Calculated properties

1. Cs1 P1 Zn1 [#187]: DSH calculated band gap 1.51 eV
2. Pb5S2Se3 [Immm]: HSE06 energy of formation -0.59 eV/atom
3. Hg7 Se1 Te6 [#160]: PET-OMAD-S (machine-learned potential) elastic constant C44 9.29 GPa, Poisson's ratio (Hill average) 0.377, longitudinal speed of sound in a polycrystal 2.650 km/s, transverse speed of sound in a polycrystal 1.176 km/s, elastic Debye temperature 122.2 K
4. Ga1 N6 Sc4 Y1 [#47]: PBEsol shear modulus (Hill average) 135.9 GPa, Young's modulus (Hill average) 333.1 GPa, Poisson's ratio (Hill average) 0.226, longitudinal speed of sound in a polycrystal 8.668 km/s, transverse speed of sound in a polycrystal 5.160 km/s
5. Hf1 Pb1 Zr1 [#129]: MACE-MPA-0 (machine-learned potential) elastic constant C44 17.01 GPa, Poisson's ratio (Hill average) 0.382
6. Ag1 Sb3 [#166]: r²SCAN density of states within about 0.2 eV of the Fermi level 0.497 states/eV per atom, mean Fermi velocity 10.05 10⁵ m/s
7. Cd2 F6 Sr1 [#162]: PBEsol elastic Debye temperature 263.0 K
8. Ga3AlN3Sb [Cm], +1.2% biaxial strain in the (001) plane: PET-OMat-S (machine-learned potential) volume 15.2 Å³/atom
9. β-Bi2Ti4O11, (001) plane strained biaxially by -1%: PBEsol energy relative to the unstrained cell 2.048 meV/atom, mean in-plane stress, positive in tension -2.728 GPa
10. O6 Os2 Sr1 [#162], (0001) biaxial strain, ε∥ = +1.5%, ε⊥ = 0: r²SCAN lowest optical phonon at the zone centre (negative if imaginary) 102.8 cm⁻¹
11. Se4 Tl3 V1 [#217], (111) plane strained biaxially by +3%: PET-OMAD-S (machine-learned potential) energy relative to the unstrained cell 1.874 meV/atom, mean in-plane stress, positive in tension 0.535 GPa
12. In1 Li1 Te2 [#164], pressure: 6 GPa: revTPSS volume 23.5 Å³/atom
13. Au2 Hf3 [#139]: WC lowest optical phonon at the zone centre (negative if imaginary) 85.55 cm⁻¹
14. Nb5Zn [P-62m]: r²SCAN (remark: without LO-TO splitting) top optical phonon 232 cm-1
15. Na1 S2 Sc1 [#164]: r²SCAN mean lattice thermal conductivity at 300 K 6.810 W/(m K), lattice thermal conductivity across the c axis at 300 K 8.697 W/(m K), lattice thermal conductivity along the c axis at 300 K 3.035 W/(m K), mean lattice thermal conductivity at 300 K with a single isotope of each element 6.838 W/(m K)
16. Ca1 O4 Sr1 [#5]: PBEsol+D3(BJ) hole mass (harmonic mean over directions) 1.499 m_e
17. Si2 V2 W1 [#127]: rev-vdW-DF2 (remark: doubtful: the average over energy may be far from the value at the Fermi level itself, and can even change the other way) density of states within about 0.2 eV of the Fermi level 0.794 states/eV per atom
18. Cd4 S3 Te1 [#8], uniaxial strain ∥ [100]: -1%: LDA volume 26.4 Å³/atom
19. Co4 Pt1 [#71]: r²SCAN+rVV10 calculated band gap 0.00 eV
20. Mg1 P2 Sb2 Si2 Zn1 [#5]: HSE06 mean distance from P to its 4 nearest neighbours 2.407 Å, mean distance from Sb to its 4 nearest neighbours 2.615 Å
21. In1 N4 Sc3 [#47], (010) plane strained biaxially by -2.4%: PET-OMat-S+D3(BJ) (machine-learned potential) lowest optical phonon at the zone centre (negative if imaginary) 151.4 cm⁻¹
22. MgZn4O5 [I4/m]: r²SCAN lowest optical phonon at the zone centre (negative if imaginary) 153.0 cm⁻¹
23. AlB3N4 [Cm], +1.6% uniaxial strain along [100], other dimensions held: HSE06 calculated band gap 3.92 eV
24. Ge1 Hg1 S1 [#156], (0001) biaxial strain, ε∥ = +2.4%, ε⊥ = 0: LDA (remark: doubtful: it relaxed to a cell whose proportions differ from the given one's by over 8%; without LO-TO splitting) top optical phonon 342 cm-1